{"formula": "hydrolytic cleavage of the silicon–oxygen bond of the SiO2 model compound Si(OH)2F-OSi(OH)3 by H3O⁺ in aqueous acid", "case": "explicit solvation by 2 further H2O, 1 mol dm⁻³ etchant, by an associative mechanism", "xc": "ωB97M-V/C-PCM//B3LYP-D4", "remark": "this method missed its lab check; probably too high, as the hydronium must stay beside the bond", "ΔG‡(25 °C, largest rise from reactants or any earlier minimum) [kJ mol⁻¹]": 88.2, "log10(k_Eyring/s⁻¹) per bond at 25 °C with 1 mol/L etchant": -2.7}
{"formula": "the aqueous cleavage of the Si-Cl bond of Si(SiH3)3-Cl (a cluster model of silicon after a halogen's etch) by water (helped by F⁻)", "case": "3 further explicit waters, etchant at 1 mol/L, direct path with no adduct", "xc": "LC-ωPBE-D3(BJ)/SMD//B3LYP-D4", "remark": "this method missed its lab check; another of the molecules may react from a side branch more easily; rough, as its top isn't a saddle", "ΔG‡(25 °C, largest rise from reactants or any earlier minimum) [kJ mol⁻¹]": 40.7, "log10(k_Eyring/s⁻¹) per bond at 25 °C with 1 mol/L etchant": 5.7}
{"formula": "OH⁻ etching of the Si-H bond of the SiH2(CH3)-H cluster (model for H-rich SiC or SiCO) in water", "case": "3 additional explicit waters, etchant concentration 1 mol/L, associative mechanism, alternative to the lowest-energy path located", "xc": "LC-ωPBE-D3(BJ)/SMD//B3LYP-D4", "remark": "this method missed its lab check", "ΔG‡(25 °C, largest rise from reactants or any earlier minimum) [kJ mol⁻¹]": 86.7}
{"formula": "oxidation of the Ga–P bond in the GaP cluster model Ga(OH)2(H2O)-PH2 by Cl2 in aqueous solution", "case": "3 additional explicit water molecules, 1 M etchant, stepwise oxidation", "xc": "r2SCAN-D4/SMD//B3LYP-D4", "remark": "this method missed its lab check; rough, as its top isn't a saddle; the metal has fewer neighbors than in many solids, so may react far more easily than its film; the metal may hold too few waters; ωB97M-V's barriers on metals are below measured ones", "ΔG‡(25 °C, largest rise from reactants or any earlier minimum) [kJ mol⁻¹]": 5.1, "log10(k_Eyring/s⁻¹) per bond at 25 °C with 1 mol/L etchant": 11.9}
{"formula": "aqueous oxidation of the Si-Si bond of Si(OH)-Si at a corner of a ten-atom cage cut from silicon and capped with H, as on a (111) face (a cluster model of silicon) by peracetic acid with HF", "case": "3 additional explicit water molecules, 1 M preassociated etchant, stepwise oxidation", "xc": "ωB97M-V/C-PCM//B3LYP-D4", "remark": "this method missed its lab check", "ΔG‡(25 °C, largest rise from reactants or any earlier minimum) [kJ mol⁻¹]": 93.1, "decadic logarithm of the Eyring–Polanyi rate per bond in s⁻¹ at 25 °C with the pre-formed etchant complex at 1 mol dm⁻³": -3.5}
{"formula": "aqueous Si-O scission with the HF/H3O⁺ pair as the etchant (SiH(GeH3)2-OH cluster for SiGe)", "case": "extra explicit H2O: 3, etchant: 1 M and preassociated, path: direct, adduct-free, not the lowest found", "xc": "r2SCAN-D4/SMD//B3LYP-D4", "remark": "this method missed its lab check", "ΔG‡(25 °C, largest rise from reactants or any earlier minimum) [kJ mol⁻¹]": 49.8}
{"formula": "reaction Sn(OH)3-OSn(OH)3 + HO2⁻ (aq, Sn-O cleavage, anion O-O bond kept, SnO2 cluster model)", "case": "3 additional explicit water molecules, 1 M etchant, pathway in which the metal first binds the incoming group", "xc": "LC-ωPBE-D3(BJ)/SMD//B3LYP-D4", "remark": "this method missed its lab check; rough, as its top isn't a saddle; the metal has fewer neighbors than in many solids, so may react far more easily than its film; the metal may hold too few waters; ωB97M-V's barriers on metals are below measured ones; forms with a further bridge, which can be much lower, were left out", "ΔG‡(25 °C, largest rise from reactants or any earlier minimum) [kJ mol⁻¹]": 45.0, "log10(k_Eyring/s⁻¹) per bond at 25 °C with 1 mol/L etchant": 4.9}
{"formula": "breaking of the Si-O bond of Si(OH)2F-OH by HF and HCl together in aqueous medium", "case": "with 3 extra water molecules treated explicitly, 1 mol L⁻¹ preassembled etchant, via an associative pathway", "xc": "PBE0-D3(BJ)/SMD//B3LYP-D4", "remark": "this method missed its lab check", "ΔG‡(25 °C, largest rise from reactants or any earlier minimum) [kJ mol⁻¹]": 46.4, "decadic logarithm of the Eyring–Polanyi rate per bond in s⁻¹ at 25 °C with the pre-formed etchant complex at 1 mol dm⁻³": 4.7}
{"formula": "the aqueous cleavage of the Si-N bond of SiF3-NHSiH3 (a cluster model of silicon nitride) by H3PO4", "case": "4 further explicit waters, etchant at 1 mol/L, associative path", "xc": "ωB97M-V/C-PCM//B3LYP-D4", "remark": "this method missed its lab check; another path, with a much lower barrier, may be taken instead; ωB97M-V's Si-N barriers are far below those from measured etch rates", "ΔG‡(25 °C, largest rise from reactants or any earlier minimum) [kJ mol⁻¹]": 52.8, "log10(k_Eyring/s⁻¹) per bond at 25 °C with 1 mol/L etchant": 3.5}
{"formula": "Zr-O bond scission by aqueous HF2⁻ in ZrF3-OSi(OH)3 (a model cluster for Zr silicate)", "case": "3 additional explicit waters, etchant concentration 1 mol L⁻¹, via initial coordination of the entering ligand to the metal, not the lowest route located", "xc": "PBE0-D3(BJ)/SMD//B3LYP-D4", "remark": "this method missed its lab check; the metal has fewer neighbors than in many solids, so may react far more easily than its film; the metal may hold too few waters; ωB97M-V's barriers on metals are below measured ones; forms with a further bridge, which can be much lower, were left out", "ΔG‡(25 °C, largest rise from reactants or any earlier minimum) [kJ mol⁻¹]": 42.8}
{"formula": "breaking of the Si-N bond by HF2⁻(aq) in SiN_x modeled as the cluster Si(OH)3-NH2", "case": "no further explicit waters, etchant at 1 mol/L, associative path", "xc": "PBE0-D3(BJ)/SMD//B3LYP-D4", "remark": "this method missed its lab check; with so few waters the barrier may be far off; ωB97M-V's Si-N barriers are far below those from measured etch rates", "ΔG‡(25 °C, largest rise from reactants or any earlier minimum) [kJ mol⁻¹]": 60.2, "log10(k_Eyring/s⁻¹) per bond at 25 °C with 1 mol/L etchant": 2.3}
{"formula": "HF2⁻ attack on SiH2(SiH3)–Br (molecular model of silicon after a halogen etch) in water with rupture of the Si–Br bond", "case": "explicit solvation by 3 further H2O, 1 mol dm⁻³ etchant, by an associative mechanism", "xc": "PBE0-D3(BJ)/SMD//B3LYP-D4", "remark": "this method missed its lab check; rough, as its top isn't a saddle", "ΔG‡(25 °C, largest rise from reactants or any earlier minimum) [kJ mol⁻¹]": 30.6, "log10(k_Eyring/s⁻¹) per bond at 25 °C with 1 mol/L etchant": 7.4}
{"formula": "wet-etch reaction in which HF in water breaks the Si-Si bond of silicon modeled as a SiF3-SiH2F cluster", "case": "3 additional explicit waters, etchant concentration 1 mol/L, associative mechanism, alternative to the lowest-energy path located", "xc": "ωB97M-V/C-PCM//B3LYP-D4", "remark": "this method missed its lab check", "ΔG‡(25 °C, largest rise from reactants or any earlier minimum) [kJ mol⁻¹]": 118.8}
{"formula": "aqueous cleavage of the Si-H bond of Si-H at a corner of a ten-atom cage cut from silicon and capped with H, as on a (111) face (a cluster model of silicon) by HF2⁻ with NH4⁺", "case": "explicit solvation by 3 extra waters, 1 molar etchant in preassociated form, associative channel, distinct from the lowest channel identified", "xc": "ωB97M-V/C-PCM//B3LYP-D4", "remark": "this method missed its lab check", "ΔG‡(25 °C, largest rise from reactants or any earlier minimum) [kJ mol⁻¹]": 131.8}
{"formula": "silicon–carbon bond rupture by F⁻ together with NH4⁺ in water for the Si(OSiH3)2(OH)–CH3 cluster representing a low-k organosilicate", "case": "extra explicit H2O: 3, etchant: 1 mol/L, preassociated, pathway: direct, no adduct", "xc": "ωB97M-V/SMD//B3LYP-D4", "remark": "this method missed its lab check", "ΔG‡(25 °C, largest rise from reactants or any earlier minimum) [kJ mol⁻¹]": 175.6, "decadic logarithm of the Eyring–Polanyi rate per bond in s⁻¹ at 25 °C with the pre-formed etchant complex at 1 mol dm⁻³": -18.0}
{"formula": "hydrolytic Si–N scission mediated by aqueous H3PO4 in a Si(NHSiH3)(OH)2-NHSiH3 cluster representing silicon nitride", "case": "explicit solvation by 3 further H2O, 1 mol dm⁻³ etchant, by an associative mechanism", "xc": "PBE0-D3(BJ)/SMD//B3LYP-D4", "remark": "this method missed its lab check; another of the molecules may react from a side branch more easily; ωB97M-V's Si-N barriers are far below those from measured etch rates", "ΔG‡(25 °C, largest rise from reactants or any earlier minimum) [kJ mol⁻¹]": 50.3}